TiN(111), with a full layer of O in the places of the next N, and H on one O in three, reaction O-H* + MoO2(acac)2 → O-MoO2(acac)* + Hacac (MoO2(acac)2 = bis(acetylacetonato)dioxomolybdenum), 1.62 nm² cell / r²SCAN+rVV10 (remark: this method missed its lab check on barriers; a structure isn't fully relaxed; other bonds change too; the path was followed in a higher electronic state) / transition-state energy referenced to the reactants at infinite separation -0.08 eV
bare Cu(110) slab, reaction Ru(EtCp)2 → C14H17Ru* + H* (by C-H scission; Ru(EtCp)2 = bis(ethylcyclopentadienyl)ruthenium), 1.08 nm² surface unit cell / r²SCAN+rVV10 (remark: this method missed its lab check on barriers) / transition-state energy referenced to the reactants at infinite separation -0.43 eV
amorphous HfO2 with 6.7 OH per nm², reaction GaCl3 → GaCl2* + Cl* at a full inhibitor layer of (dimethylamino)trimethylsilane (bound by SiMe3(NMe2) + H* → SiC3H9* + C2H7N; 2.5 per nm²), less one molecule per cell,, 1.19 nm² cell / rev-vdW-DF2//r²SCAN+rVV10 (remark: not checked against measurements; from a constrained structure, not a true saddle; one patch of a glass that a learned potential made) / transition-state energy referenced to the reactants at infinite separation -1.49 eV / change in transition-state energy on inhibition, inhibited minus uninhibited, most favourable site on each surface -0.14 eV
hydroxylated ZrO2(-111) in the monoclinic phase, with 4.5 bridging OH/nm², reaction Zr(NMe2)4 → Zr(NMe2)3* + NMe2* (Zr(NMe2)4 = tetrakis(dimethylamido)zirconium) at a full inhibitor layer of acetylacetone (enol) (bound by Hacac + OH* → C5H7O2* + H2O; 3.0 per nm²), 1.33 nm² surface unit cell / ωB97M-V//r²SCAN+rVV10 (remark: not checked against measurements; from a constrained structure, not a true saddle) / transition-state energy referenced to the reactants at infinite separation 2.68 eV / reaction barrier from the adsorbed state 3.44 eV / change in transition-state energy on inhibition, inhibited minus uninhibited, most favourable site on each surface 4.57 eV
disordered RuO2/Ru(0001) with 3.8 OH nm⁻², a stand-in for ruthenium's native oxide, reaction [C4H9S]* + Hf(NMe2)4 → NMe2* + [C4H9S]Hf(NMe2)3 (Hf(NMe2)4 = tetrakis(dimethylamido)hafnium) at a full inhibitor layer of butanethiol (bound by BuSH + OH* → C4H9S* + H2O; 3.8 per nm²), less one molecule per cell,, 1.57 nm² surface unit cell / optB88-vdW//r²SCAN+rVV10 (remark: not checked against measurements; from a constrained structure, not a true saddle; its electronic state is in doubt; one patch of a glass that a learned potential made; the reference layer relaxed to a lower form; the true top may be higher) / transition-state energy referenced to the reactants at infinite separation -1.11 eV
(0001)-oriented β-Si3N4 surface exposing 6.0 Si-H sites/nm² and 6.0 NH sites/nm², reaction Si-H* + MoCl5 → Si-Cl* + MoHCl4, 1.50 nm² surface unit cell / r²SCAN+rVV10 (remark: this method missed its lab check on barriers) / transition-state energy referenced to the reactants at infinite separation 0.30 eV
amorphous Al2O3 with 7.2 OH per nm², reaction O-[C3H9Si]* + InCp → O-In* + [C3H9Si]C5H5 (InCp = (cyclopentadienyl)indium) at a full inhibitor layer of (dimethylamino)trimethylsilane (bound by SiMe3(NMe2) + H* → SiC3H9* + C2H7N; 2.7 per nm²), 1.11 nm² cell / rev-vdW-DF2//r²SCAN+rVV10 (remark: not checked against measurements; an unconfirmed saddle; one patch of a glass that a learned potential made; the slab has a lower form) / transition-state energy referenced to the reactants at infinite separation 1.90 eV / reaction barrier from the adsorbed state 2.36 eV
bare Ru(0001) slab, reaction [C2H3O2]* + Ru(acac)3 → acac* + [C2H3O2]Ru(acac)2* (Ru(acac)3 = tris(acetylacetonato)ruthenium) at a full inhibitor layer of acetic acid (bound by AcOH → C2H3O2* + ½ H2; 7.6 per nm²), 1.57 nm² surface unit cell / r²SCAN+rVV10 (remark: not checked against measurements; a structure isn't fully relaxed; a surface atom is drawn up, over an unknown barrier; from a constrained structure, not a true saddle) / transition-state energy referenced to the reactants at infinite separation 5.41 eV / reaction barrier from the adsorbed state 6.03 eV
amorphous TiO2 with 4.1 OH per 100 Å² of surface, reaction O-[C3H9Si]* + TiCl4 → O-TiCl3* + [C3H9Si]Cl at a full inhibitor layer of (dimethylamino)trimethylsilane (bound by SiMe3(NMe2) + H* → SiC3H9* + C2H7N; 3.4 per nm²), 1.46 nm² surface unit cell / r²SCAN+rVV10 (remark: not checked against measurements; one patch of a glass that a learned potential made) / transition-state energy referenced to the reactants at infinite separation 0.32 eV / reaction barrier from the adsorbed state 1.46 eV / ΔEr for forming the adsorbed products from the non-interacting reactants -0.89 eV / net reaction energy with reactants and products at infinite separation -0.49 eV
ZnO(0001) (wurtzite, hydroxylated, bridging OH 5.6/nm²), reaction O-[C3H9Si]* + HfCl4 → O-HfCl3* + [C3H9Si]Cl at a full inhibitor layer of (dimethylamino)trimethylsilane (bound by SiMe3(NMe2) + H* → SiC3H9* + C2H7N; 2.8 per nm²), 1.44 nm² surface unit cell / optB88-vdW//r²SCAN+rVV10 (remark: not checked against measurements; the polar slab has an unscreened field; the top may be a constrained point on the way into the layer) / transition-state energy referenced to the reactants at infinite separation 0.22 eV
amorphous SiO2 with 4.1 OH per nm², reaction [C2H3O2]* + Mo(MeCp)(CO)2(NO) → [C2H3O2]Mo(MeCp)(CO)(NO)* + CO (Mo(MeCp)(CO)2(NO) = dicarbonyl(methylcyclopentadienyl)(nitrosyl)molybdenum) at a full inhibitor layer of acetic acid (bound by AcOH + OH* → C2H3O2* + H2O; 3.4 per nm²), 1.45 nm² cell / optB88-vdW//r²SCAN+rVV10 (remark: not checked against measurements; from a constrained structure, not a true saddle; one patch of a glass that a learned potential made; the slab has a lower form) / transition-state energy referenced to the reactants at infinite separation 0.60 eV / reaction barrier from the adsorbed state 1.56 eV
Cu2O(100) with 5.6 bridging OH per nm² (a model of copper's native oxide), carrying the product of O-H* + Ru(dmpd)2 → O-Ru(dmpd)* + Hdmpd, reaction Ru(dmpd)* + H2 → RuH* + Hdmpd, 1.43 nm² surface unit cell / r²SCAN+rVV10 (remark: not checked against measurements; a spin crossing wasn't calculated; the precursor's own reaction is doubtful; the reference surface relaxed to a lower form) / transition-state energy referenced to the reactants at infinite separation -0.06 eV